Simulation summary

[HSE12s] Ta2Rh3 in Fdd2, (010) surface, 6.6 Å film (remark: doubtful: it includes the strain energy of another functional's geometry): γ_surf = 2.87 J/m^2
[HSE06] Fe3S (iron sulfide) in I-4, (100) surface plane, 8.9 Å film (remark: doubtful: it includes the strain energy of another functional's geometry): γ_surf = 0.33 J/m^2
[r2SCAN] Cd2MgSSe2 in Cmc2_1, (100) surface plane, 6.3 Å film: γ_surf = 0.40 J/m^2
[PBEsol] Rh-Ni-Cu compound RhNiCu2 in R-3m, (11-20) surface plane, 5.1 Å film: γ_surf = 2.37 J/m^2
[PET-OMat-S+D3(BJ) (machine-learned potential)] As2BGa in P3m1, (11-20) surface plane, 11.0 Å film: γ_surf = 0.57 J/m^2
[optPBE-vdW] ErTiGe (erbium titanium germanide) in P4/nmm, (001) surface plane, 7.6 Å film (remark: doubtful): γ_surf = 0.61 J/m^2
[PBEsol] CaCu2Si (calcium copper silicide) in P6_3/mmc, (10-10) surface plane, 7.0 Å film: γ_surf = 1.49 J/m^2
[r²SCAN+SOC] WIr2Al8 in Immm, (001) surface, 5.5 Å film (remark: doubtful: it includes the strain energy of another functional's geometry): γ_surf = 2.02 J/m^2
[r²SCAN+D4] CuFSSr in P4/nmm, (100) surface plane, 9.7 Å film: γ_surf = 0.82 J/m^2
[r2SCAN] Pd6SiSb2 in P-62m, (10-10) surface, 6.0 Å film: γ_surf = 0.92 J/m^2
[HISS] Fe2Zr3Si4 (iron zirconium silicide) in C2/m, (010) surface plane, 3.9 Å film (remark: doubtful: it includes the strain energy of another functional's geometry): γ_surf = 2.32 J/m^2
[PBEsol] Cs2NiPo2 in Immm, (010) surface, 4.2 Å film: γ_surf = 0.36 J/m^2
[HISS] BaBiCdPSr in Cmc2_1, (010) surface plane, 17.0 Å film (remark: doubtful: it includes the strain energy of another functional's geometry): γ_surf = 0.81 J/m^2
[r²SCAN+D3(BJ)-ATM] Ga2Ge2O7 in P2_1/c, (010) surface plane, 9.7 Å film: γ_surf = 1.14 J/m^2
[PBEsol] Ba-Sc-Au compound BaScAu in P4/nmm, (100) surface plane, 9.6 Å film: γ_surf = 0.79 J/m^2
[HSE06] Pt-Ag compound Pt5Ag in Cmmm, (010) surface plane, 11.8 Å film (remark: doubtful: it includes the strain energy of another functional's geometry): γ_surf = 2.01 J/m^2
[PBEsol] Ta-Ru-Al compound TaRu3Al2 in P4/mmm, (110) surface plane, 4.3 Å film: γ_surf = 2.67 J/m^2
[SG4] Br6CsGeSc in P312, (11-20) surface plane, 7.0 Å film (remark: doubtful: it includes the strain energy of another functional's geometry): γ_surf = 0.08 J/m^2
[PET-MAD-S 1.6 (machine-learned potential)] Ta-Mo compound TaMo8 in I4/mmm, (110) surface plane, 6.7 Å film: γ_surf = 3.00 J/m^2
[r2SCAN] BeZn2Te3 (beryllium zinc telluride) in Imm2, (100) surface plane, 6.3 Å film: γ_surf = 0.36 J/m^2
[r²SCAN+SOC] Tc2P3 in C2/m, (100) surface, 15.3 Å film (remark: doubtful: it includes the strain energy of another functional's geometry): γ_surf = 1.30 J/m^2
[r²SCAN+D3(BJ)+SOC] Ba2AuSe (barium gold selenide) in Cmcm, (100) surface plane, 11.3 Å film (remark: doubtful: it includes the strain energy of another functional's geometry): γ_surf = 0.74 J/m^2
[PBEsol] Ta2V2C3 (tantalum vanadium carbide) in C2/m, (001) surface plane, 14.9 Å film: γ_surf = 2.58 J/m^2
[HSE06] CaO6Ra2Se in Fm-3m, (110) surface plane, 11.7 Å film (remark: doubtful: it includes the strain energy of another functional's geometry): γ_surf = 1.14 J/m^2